DFT results

I in the Cu matrix | DFT (r2SCAN) | slope of the stacking-fault energy: -10.1 mJ/m² per at.% | stacking-fault energy of the pure metal: 51.1 mJ/m² | volume added per dissolved atom: 16.4 Å³